Calculated properties

| crystal | symmetry | system | theory | ¹⁷O A-tensor eigenvalue of smallest magnitude [MHz] | ¹⁷O HFC principal value A_ii (second largest in magnitude) [MHz] | largest-magnitude principal value of the ¹⁷O hyperfine tensor [MHz] | core correction A_1c to the ¹⁷O Fermi-contact hyperfine coupling [MHz] |
|---|---|---|---|---|---|---|---|
| alpha-quartz SiO2 | P3221 | Ag on Si's site, charge -2, spin 1/2, about C2 symmetry, nucleus: O with 1 Si at 1.55 Å and 1 Ag at 2.19 Å, 2.19 Å from the atom with the most spin, mean of 2 alike | HSE06 | -26.9 | -27.0 | -66.1 | 10.3 |